At the r2SCAN level, NbCu<sub>2</sub>O<sub>3</sub> [No. 29] shows a volumetric mass density of 6.42 g/cm^3, an energy relative to competing phases of 35 meV/atom and a density of states at the Fermi level of 0.16 per eV per atom. According to r2SCAN+D4, Ir<sub>2</sub>Si<sub>3</sub>Te<sub>3</sub> [No. 148] has a magnetic moment of 0.00 μB/atom. According to r2SCAN, La<sub>2</sub>BN<sub>3</sub> [No. 4] has a mean atomic volume of 15.1 Å^3/atom. According to r2SCAN, In9B [P-1] has a formation energy from the elements of 0.03 eV/atom. According to HSE06, Re<sub>4</sub>V<sub>6</sub>CaO<sub>24</sub> [No. 148] has a calculated bandgap of 1.92 eV. At the r2SCAN+rVV10 level, Mn<sub>7</sub>Ge<sub>3</sub> [No. 139] shows a maximum local moment m<sub>max</sub> of 3.77 μB, a saturation magnetic polarisation J<sub>s</sub> of 0.00 T, a modulus of the electron spin polarization P(E<sub>F</sub>) of 0.00 % and a min(E<sub>non</sub>-FM) − E<sub>FM</sub> of -68.1 meV per magnetic atom. At the r2SCAN+U level, Ni2O(PO4) [I41/amd] shows a volumetric mass density of 4.54 g/cm^3, an energy relative to competing phases of 33 meV/atom and a density of states at the Fermi level of 0.20 per eV per atom. At the r2SCAN+rVV10 level, OsTi<sub>2</sub>Te<sub>4</sub> [No. 8] shows a volumetric mass density of 8.04 g/cm^3, an energy of cohesion of 4.57 eV/atom and a density of states at the Fermi level of 0.163 per eV per atom. At the r2SCAN level, B<sub>29</sub>P [No. 1] (no spin) shows a formation energy from the elements of 0.00 eV/atom. At the r2SCAN+rVV10 level, Ga<sub>3</sub>Te<sub>2</sub> [No. 156] shows a calculated bandgap of 0.00 eV. According to r2SCAN+U, Sr2NiIrO6 [Fm-3m] has a volumetric mass density of 7.11 g/cm^3 and an energy relative to competing phases of 10 meV/atom. According to r2SCAN, LiBaRuF6 [P21/c] has a mean atomic volume of 13.7 Å^3/atom. According to r2SCAN+rVV10, V<sub>2</sub>OF<sub>2</sub> [No. 164] has a formation energy from the elements of -2.68 eV/atom. At the r2SCAN+U level, Tc<sub>3</sub>CrCu<sub>3</sub>LuO<sub>12</sub> [No. 148] shows a magnetic moment of 0.15 μB/atom. According to r2SCAN, ZnCuSrF<sub>7</sub> [No. 14] has a maximum local moment m<sub>max</sub> of 1.19 μB, a saturation magnetic polarisation J<sub>s</sub> of 0.00 T and a min(E<sub>non</sub>-FM) − E<sub>FM</sub> of -11 meV per magnetic atom. At the r2SCAN level, GaCuMn<sub>2</sub> [No. 139] shows a bulk modulus B of 102 GPa.